First-principles data

Within r²SCAN, LuY9Co8Al6 (Pm, #6) is found to have a magnetic moment per atom of 0.00 Bohr magnetons per atom.

Within r²SCAN, PdSi9 (P-3m1, #164) is found to have a heat of formation of -0.05 eV/atom.

Ta3WCo12 (Im-3m, #229) was studied in r²SCAN, where its magnetic moment per atom equals 0.39 Bohr magnetons per atom.

A neutral tellurium monovacancy in Sr3ZnTe4 (P-42_1c, #114) (Te-rich) was studied in HSE, where its ΔEf equals 3.41 eV.

Ca6Cd2As2S5 (R-3m) was studied in r2SCAN+rVV10, where its density ρ equals 3.68 g cm⁻³, its energy relative to the most stable decomposition products equals 36 meV atom⁻¹ and its crystal binding energy relative to isolated atoms equals 4.36 eV/atom.

SrSnSiO5 (C2/c) was studied in HSE, where its calculated electronic band gap equals 5.09 eV.

YZrWOs3 (P6_3mc, #186) was studied in r²SCAN, where its magnetic moment per atom equals 0.00 Bohr magnetons per atom.

Within HSE, BaTi4O9 (Pmmn) is found to have a calculated min. direct gap of 4.69 eV.

Within r²SCAN, SrRu2O6 (P-31m, #162) is found to have a heat of formation of -1.67 eV/atom.

Within r2SCAN+rVV10, MgGa2Te4 (R-3m) is found to have a heat of formation of -0.55 eV/atom.

Within r²SCAN, W4Ga2C3 (P6_3/mmc, #194) is found to have a volume per atom of 12.4 A^3/atom.

BaMg2Al2TiSi2O12 (C2, #5) was studied in r²SCAN, where its density ρ equals 3.66 g cm⁻³ and its crystal binding energy relative to isolated atoms equals 6.29 eV/atom.

Sr4Mg2RuO4 (I4/mmm, #139) was studied in r2SCAN+rVV10, where its density ρ equals 5.03 g cm⁻³, its energy relative to the most stable decomposition products equals 97 meV atom⁻¹ and its crystal binding energy relative to isolated atoms equals 4.83 eV/atom.

Mg2RhPd (Fm-3m, #225) was studied in r²SCAN, where its shear modulus G equals 62 GPa and its modulus of elasticity in tension equals 159 GPa.

MnFeOs2 (Cmcm, #63) was studied in r²SCAN, where its magnetic moment per atom equals 0.03 Bohr magnetons per atom.

PtGe3O8 (C2/c, #15) was studied in r²SCAN, where its density ρ equals 7.84 g cm⁻³, its energy relative to the most stable decomposition products equals 41 meV atom⁻¹ and its crystal binding energy relative to isolated atoms equals 4.82 eV/atom.

The (101) surface plane of Na2O2 (Cmce, #64) was studied in r²SCAN, where its surface energy per unit area equals 0.60 J m-2.

Within r²SCAN, K3AlO3 (C2/m, #12) is found to have a calculated electronic band gap of 3.65 eV.

ordered MoTe1.5S0.5 (P6_3/mmc, #194) was studied in r2SCAN+rVV10, where its bulk modulus B0 equals 40 GPa.

Within r2SCAN+rVV10, the (221) surface plane of LuPd3 (Pm-3m, #221) is found to have a surface energy per unit area of 2.05 J m-2.

CaAlSnN3 (Cm, #8) was studied in HSE, where its calculated electronic band gap equals 2.85 eV.

Within r²SCAN, La4O5Se (P-3m1, #164) is found to have a heat of formation of -3.54 eV/atom.

Within r²SCAN, ScCo2NiB (P4/mmm, #123) is found to have a magnetic moment per atom of 0.00 Bohr magnetons per atom.

Within the study of doping limits (r2SCAN, against HSE06's band edges), Bi6Al5IrTe6O36 (P321, #150) is found to have a p-type pinning energy relative to the VBM of 0.40 eV and an n-type doping limit below the conduction band minimum of 1.39 eV.